DFT results

Crystal  Space group  Case  Functional  Result
Sm-type Li  -  (0001) face, film 14.9 angstroms in thickness  DFT-PBEsol  surface formation energy 0.55 J m⁻²
titanium tin sulfide Ti2Sn3S10  P-3m1  neutral titanium antisite on the tin site (TiSn) (site 2 of 2), simulation box of 45 atoms  r2SCAN+D3(BJ)  mean outward displacement of first-shell atoms from the defect site -0.084 angstrom; displacement d_max of the most displaced host atom 0.085 angstrom
D022 TiAl3  -  silver at the titanium position (AgTi), 1 of 16 replaced  PET-OMat-S (machine-learned potential)  energy of substitution 1.88 eV
PbSnSTe  P21/m  (110) surface, 11.0 Å film  DFT-HSE06  surface formation energy 0.14 J m⁻²